First-principles data

1. the gas-phase ion-pair formation e⁻ + SbH2(SMe) → SbH(SMe)⁺ + H⁻ + e⁻: CCSD(T)//ωB97X-D3(BJ) (remark: not checked against measurements) 0 K thermochemical threshold energy 9.32 eV